Q: What does DFT-PBEsol give for HgZn4S3Se2 (Cm) (-1% biaxial strain in the (0001) plane)?
A: The elastic strain energy is 1.883 meV/atom and the average in-plane stress (tensile positive) is -1.268 GPa.

Q: What does GW (G₀W₀@PBEsol) give for TiO2 (anatase)?
A: The calculated electronic band gap is 3.62 eV.
Experimentally, it has a band gap of 3.2 eV (anatase).

Q: What does DFT-r2SCAN give for In5 N6 Sc1 (P31m)?
A: The effective mass of electrons is 0.15 m_e.

Q: What does DFT-PBEsol give for As1 Ga1 In3 N3 (P3m1)?
A: The enthalpy of formation is 0.09 eV per atom.

Q: What does DFT-PBE give for Heusler TiFe2Sn (Fm-3m) (+0.5% equibiaxial strain in (001))?
A: The elastic strain energy is 0.710 meV/atom and the average in-plane stress (tensile positive) is 1.797 GPa.

Task: estimate the DFT-r2SCAN result for huntite-type LaFe3B4O12 (-0.75% equibiaxial strain in (0001)) (remark: not the ground state).
Answer: largest atomic spin magnetic moment 4.192 μ_B, elastic strain energy 1.517 meV/atom and average in-plane stress (tensile positive) -2.912 GPa

Q: What does DFT (LDA) give for Cd1 Mg2 O4 Sn1 (P4mm) (remark: doubtful: the gap is so narrow that the bands may be inverted)?
A: The effective mass of electrons is 0.21 m_e.

Q: What does PET-MAD-S 1.6 (machine-learned potential) give for N6 Nb5 (P63/mcm) (-1% equibiaxial strain in (11-20))?
A: The elastic strain energy is 3.673 meV/atom and the average in-plane stress (tensile positive) is -5.336 GPa.

Task: estimate the DFT (LDA) result for ordered In0.5Ga0.5AlO3 (Cm) (uniaxial strain ∥ [001]: +1.5%).
Answer: effective mass of electrons 0.30 m_e

Task: estimate the PBE+D3(BJ) result for Al1 Au1 Cl4 (C2/m) (at a pressure of 2 GPa).
Answer: effective mass of electrons 0.44 m_e

Q: What does DFT-PBE give for Nb1 O8 Si2 Y1 (I-4m2)?
A: The atomic volume is 11.3 Å³/atom.

Task: estimate the DFT-r2SCAN result for Hf5 N6 Zr1 (P2/m).
Answer: atomic volume 11.6 Å³/atom